Computed values

Q: What does GGA-PBEsol give for AlV4MgC2 (P-6m2, no. 187)?
A: The compression modulus is 147 GPa.

Q: What does HISS give for Co2NbMg(110) surface (Fm-3m, no. 225) (10.6 Å thick layer)?
A: The computed E_gap is 0.00 eV.

Task: estimate the GGA-PBEsol result for IrRuMgGe (F-43m, no. 216).
Answer: near-Fermi-level density of states (DOS, window half-width ≈ 0.4 eV) 0.461 states/eV per atom

Q: What does r²SCAN give for Al2GeO5 (Cmcm)?
A: The density ρ is 4.350 g/cm³, the avg. NN distance rNN is 1.828 Å, the cell parameter a is 3.582 Å, the b is 9.337 Å, the unit cell dimension c is 9.432 Å and the mean Al–neighbor distance (6 nearest neighbors) is 1.921 Å.

Q: What does HSE06 give for Ti2InN (R-3m)?
A: The computed E_gap is 0.00 eV.
Experimentally, Ti2InN (Cr2AlC type, P63/mmc) has a band gap of 0 eV (a metal, no gap).

Q: What does GGA-PBEsol give for Mo substituting for Ta (site 1 of 2) in TiTa2NbC4 (P4mm) (1 in 8)?
A: The near-Fermi-level density of states (DOS, window half-width ≈ 0.4 eV) is 0.323 states/eV per atom.

Q: What does r2SCAN+SOC give for the neutral hydrogen interstitial (H_i) in ordered LaIr2Sn1.5Ge0.5 (P-4m2, no. 115) (30-atom supercell, referenced to the pure elements) (remark: doubtful: it includes the strain energy of another functional's geometry)?
A: The formation energy is -0.08 eV.

Q: What does LDA give for Zn2ZrMg(110) surface (P4/mmm, no. 123) (6.5 Å thick layer)?
A: The computed E_gap is 0.00 eV.

Q: What does GGA-PBEsol give for CrRu2Sn (Fm-3m) (remark: not the ground state)?
A: The computed E_gap is 0.00 eV.

Task: estimate the PET-OMat-S+D3(BJ) (machine-learned potential) result for a neutral Pt vacancy in pyrite-type PtP2 (Pa-3) (24-atom cell, P-rich).
Answer: formation energy 3.99 eV

Task: estimate the r2SCAN+rVV10 result for an isolated sheet of Pd2PtTe3Se3 (R3, no. 146) (1 layer thick).
Answer: energy of cleavage 0.61 J/m^2

Q: What does SevenNet-l3i5 (machine-learned potential) give for HoB12 (Fm-3m, no. 225)?
A: The average volume per atom is 8.1 Å3/atom.